Calculated properties

Formula & Space group & System & Method & Remark & Result \\
\hline
amorphous In-Ga-Zn oxide (In:Ga:Zn = 1:4:1) & - & O atom (bonded to 1 In, 2 Ga and 1 Zn; to 2 Ga and 1 Zn without the defect; 2.54 Å from the defect) at an O vacancy (charge 0; the missing O was bonded to 1 In and 2 Ga; nearest metals Ga at 1.3 Å, In at 1.9 Å, Ga at 2.0 Å, Zn at 3.3 Å and Ga at 3.4 Å) & DFT (r2SCAN) & not checked against measurements; a learned potential made the glass; with the core hole its sign may differ & O 1s XPS binding energy shift (initial-state approximation) referenced to the mean of all O sites in the defect-free film 0.37 eV; ΔE$_{B}$(O 1s, initial state) with respect to the same site in the defect-free cell 0.39 eV \\
B3 AlAs & - & vacancy on the aluminum sublattice, spin state with total moment 1 μB for defect charge -2 and 0 μB for defect charge -3 & HISS & from an extrapolated curve; such barriers missed their lab check, and real ones can be far lower & classical hole capture barrier at charge -3 from the configuration coordinate diagram 1.59 eV \\
Ge(111):H (1 H per top Ge) & - & etch step (*Ge)GeCl3 → *GeCl + GeCl2(g) (GeCl2 leaving; once the site has reacted with 2 HCl), cell area 1.25 nm² & transition-state theory on RPBE//r2SCAN+rVV10 & r2SCAN+rVV10 missed its lab check on barriers & log (base 10) of the elementary rate constant for barrier crossing, in 1/s, at a temperature of 25 °C 4.6; log (base 10) of the elementary rate constant for barrier crossing, in 1/s, at a temperature of 250 °C 8.4; log (base 10) of the elementary rate constant for barrier crossing, in 1/s, at a temperature of 600 °C 10.5 \\
indium gallium oxide (amorphous, 1 In per 5 Ga) & - & O atom (bonded to 3 Ga; 3.88 Å from the defect) at interstitial H (charge -1; as a hydroxyl; nearest metals Ga at 2.4 Å, In at 2.6 Å, Ga at 2.7 Å, Ga at 2.9 Å and Ga at 2.9 Å) & LAK on r2SCAN geometries & such values missed their lab check; a learned potential made the glass; metals trap two of the electrons, and in HSE06 such forms are almost never as stable as charge +1 & oxygen-17 quadrupolar coupling C_Q 5.88 MHz \\
low-density amorphous InGaZnO$_{4}$ (4.75 g/cm³) & - & Ga atom (neighbours O at 1.79, 1.82, 1.83 and 1.85 Å; nearest metal Ga at 2.91 Å; 4.41 Å from the defect) at an O vacancy holding one H (charge 0; as H on metal; the missing O was bonded to 2 In and 1 Ga; nearest metals Ga at 1.8 Å, In at 2.3 Å, Zn at 2.9 Å, In at 3.0 Å and Ga at 3.1 Å) & LAK on r2SCAN geometries & a learned potential made the glass; this form is never the stable one in HSE06 & local s spin magnetization inside the PAW sphere 0.003 electrons; spin-up minus spin-down p occupancy of the atom's PAW sphere 0.005 electrons; atomic d spin population ρ$_{d}$ within the PAW radius 0.001 electrons \\
substitutional W on the Si site near the Si(001) surface covered with Si$_{4}$O$_{5}$N$_{2}$ & - & 1.4 Å deep in the a-Si$_{4}$O$_{5}$N$_{2}$ layer measured from interface 2, bonded to 1 N and 3 O & hybrid DFT (HSE06) & one site in one model; its rebonding leaves an atom further out short of a bond; this method missed its lab check & isotropic W-183 hyperfine coupling constant of the atom with the largest spin density, charge state -1 -48.1 MHz \\
rutile SnO2 & P42/mnm & N on O's site next to Zn on Sn's site, charge -2, spin 1/2, about C2v symmetry & PBEsol on HSE06 geometries & - & integrated spin density summed over all N sites 0.89 electrons; integrated spin density summed over all O sites 0.12 electrons; integrated spin density summed over all Sn sites -0.01 electrons; integrated spin density summed over all Zn sites 0.01 electrons \\
Si at the Σ9 (114)[1$\bar{1}$0] symmetric tilt grain boundary in bcc W & - & boundary loaded with 1.17 solute atoms per nm² & RPBE & the same calculation in r2SCAN missed its lab check & segregation energy at the most favorable segregation site, referenced to the lowest-energy bulk W site (negative means segregation is favorable) -1.53 eV \\
Si$_{3}$N$_{4}$ (amorphous, surface NH$_{2}$: 4.3 nm⁻², surface NH: 4.3 nm⁻²) & - & etch step (*N)Si(OH)3 + H2O(g) → *NH + Si(OH)4(g) (H2O breaking the last Si-N back bond, with a neighbouring group of the surface as the proton's relay; once the site has reacted with 2 H2O), reaction site: Si, initial bonds to O: 1.63, 1.64 and 1.64 Å, to N: 1.71 Å, bond broken: 1.71 Å, cell area: 1.16 nm² & r2SCAN+rVV10 & not checked against measurements; a better way to the gas may need less; its edge-sharing tetrahedra may be unusually reactive; one patch of a glass that a learned potential made; one site of one small amorphous model; the surface is metastable, as it has a lower form & E$_{des}$ of the gaseous product 1.18 eV \\
V_O–2F complex near the interface of a-La$_{2}$O$_{3}$ on a-HfO$_{2}$ & - & within non-crystalline HfO$_{2}$, 0.5 Å from interface no. 1 & HISS & one site in one model; the glass itself may hold the carrier; includes a wider rearrangement of the stack; involves a charge at which the stack's own anions bond to each other; its depth differs with its charge; the same calculation in HSE06 missed its lab check & +4/+3 trap level above the valence band edge of amorphous La$_{2}$O$_{3}$ 0.52 eV \\
Y solute at the Σ9(221)[1$\bar{1}$0] STGB in fcc Cu & - & solute concentration at the boundary of 1 atom/0.77 nm² & DFT (r2SCAN) & only its sign was checked against measurements & effect of solute on work of separation, per solute atom, Rice-Wang (positive = cohesion-enhancing, negative = embrittling), ground-state solute site on either fracture surface -0.64 eV; change in work of separation per unit area (solute at its most stable site on either fracture surface) -0.13 J m⁻² \\
Si(111):H (1 H per top Si) & - & etch step (*Si)2SiBr2 + HBr(g) → (*Si)SiBr3 + *SiH (HBr breaking the Si-Si back bond; once the site has reacted with 1 HBr), cell area 1.15 nm² & rev-vdW-DF2//r2SCAN+rVV10 & r2SCAN+rVV10 missed its lab check on barriers; other bonds change too & activation energy from the adsorbed state 1.73 eV; saddle-point energy relative to the separated-reactant asymptote 1.48 eV; E$_{a}$,rev 0.37 eV; overall E$_{a}$ (max. rise from any state to a later state) 1.73 eV \\
interstitial O atom in the vicinity of the a-Al$_{2}$O$_{3}$/a-InGaZn$_{4}$O$_{7}$ interface & - & 4.4 Å into the amorphous Al2O3 from interface 1, bonded to 3 Al at charge +2, bonded to 4 Al at charge -2, Fermi level at the VBM of amorphous InGaZn4O7, against O2 molecules & DFT (r2SCAN) & one site in one model; the defect moves or rebonds away from this site; not checked against measurements & formation energy of the defect with charge q = 0 0.75 eV \\
a-In–Ga–Zn–O with cation ratio In:Ga:Zn = 5:1:3 & - & In atom (bonded to 5 O and 1 H; to 6 O without the defect; 2.19 Å from the defect) at an O vacancy holding one H (charge +1; as H on metal; the missing O was bonded to 4 In; nearest metals In at 2.0 Å, In at 2.0 Å, In at 2.3 Å, In at 3.6 Å and In at 3.6 Å) & DFT (r2SCAN) & such values missed their lab check, which had only other elements; a learned potential made the glass & ¹¹⁵In NQCC (C_Q) 338 MHz; EFG tensor asymmetry 0.67 \\
otherwise H-covered 3C-SiC(001)-2×1 & - & reaction SiHCl3(g) → SiHCl2* + Cl* (dissociative adsorption) at the two atoms of one dimer (bare Si and bare Si), 1.52 nm² supercell & r2SCAN+rVV10 & - & R(Si-Si) in the transition-state geometry, new bond 3.25 Å; R(Cl-Si) in the transition-state geometry, new bond 2.37 Å; TS bond length of the Si–Cl bond that is cleaved 2.17 Å; lower bound on ν$_{imag}$ at the transition state 71 cm^-1 \\
Os & #194 & silver on a lattice site & RPBE on r2SCAN geometries & not checked against measurements & solution energy of Ag relative to bulk Ag 2.61 eV \\
hydroxylated α-Al2O3(0001), with 15.3 bridging OH per nm² & - & band of the bend of OH bonded to two Al and Hf (the 3rd highest in wavenumber of 3 such; one mode per cell) at the reacting site after the step O-H* + O-HfCl3* → (O)2HfCl2* + HCl (earlier: HfCl4 binds at O-H and loses Cl as HCl), 1.4 nm² cell & r2SCAN+rVV10 & the product may have lower forms & share of the assigned vibration in the band 64 % \\
HfZrO4 & Pc & Ta on Hf's site next to interstitial O, polar orthorhombic phase, Hf and Zr in alternate (001) planes, charge -2, spin 1/2, about C1 symmetry, nucleus: Zr with 7 O at 2.03 to 2.30 Å, 3.42 Å from the atom with the most spin & PBEsol on HSE06 geometries & - & atomic spin population (Voronoi partitioning) 0.020 electrons \\
S$_{2}$W & - & S PKA, 2H, atom with 3 W neighbours, 168-atom supercell, 0 K, lattice constants from r2SCAN+rVV10, PKA direction ≈3° from [11$\bar{2}$0], 47° from the direction to a bonded neighbour, path passing 0.2 Å from the S atom 3.2 Å along it, one MD run with a 24.8 eV PKA & DFT (r2SCAN) & not checked against measurements & stored energy E$_{stored}$ of the displacement damage after structural relaxation 6.46 eV \\
Si$_{3}$Ge (P-4m2) doped with antimony to 1.9×10²⁰ cm⁻³ (0.521% of the silicon sites) & - & chemically ordered alloy, neutral supercell dopants, site coordinated by 2 Si + 2 Ge, host r2SCAN lattice constants, mm2 site symmetry & DFT (r2SCAN) & not checked against measurements; another form is close in energy, and other methods may prefer it & shift of the Fermi level relative to the conduction band edge due to spin-orbit coupling (rigid-band undoped host, same electron count) 0.000 eV \\
rutile TiO2 & P42/mnm & Ru on Ti's site, charge 0, spin 1, about D2h symmetry, nucleus: O with 3 Ti at 1.94 to 1.98 Å, 4.58 Å from the atom with the most spin, mean of 8 alike & DD-PBE0 on HSE06 geometries & - & a$_{iso}$(¹⁷O) -0.11 MHz; ¹⁷O anisotropic HFCC A$_{aniso}$ (A∥ = A$_{iso}$ + 2A_aniso) -0.27 MHz; ¹⁷O quadrupole coupling constant 1.45 MHz; atomic spin population (Voronoi partitioning) 0.002 electrons \\
reaction Ru(acac)2* → Ru(CH3C(O)CHC(CH2)O)(acac)* + H* on Al/Ru-terminated RuAl(110) & - & acac: acetylacetonate & rev-vdW-DF2 & this method puts whole depositions too far uphill & reaction energy with each species adsorbed separately -0.04 eV \\
CaO & Fm-3m & in shear on (111) along [11-2], other stresses relaxed & DFT (r2SCAN) & not checked against measurements; in r2SCAN an instability sets in before the peak & critical engineering shear strain at the stress peak 42 % \\
inward diffusion of N at the Si-terminated ZrSi2(021) surface & - & axes c < a < b, the most weakly bound atom of an adsorbed layer of 9.8 N atoms/nm² (6 per cell), with the others left on the surface, from its most stable site up to 2.58 Å deep to that 2.58 to 5.16 Å deep & r2SCAN+rVV10 + harmonic transition-state theory on rescaled rev-vdW-DF2 geometries and vibrations & not checked against measurements; the layer reconstructs the surface, and other reconstructions may be lower; metastable, as a structure with one of the layer's atoms under the surface lies lower & log₁₀ k (T = 200 °C, k in s⁻¹) -13.3; log₁₀ k (T = 300 °C, k in s⁻¹) -8.7; log₁₀ k (T = 400 °C, k in s⁻¹) -5.5 \\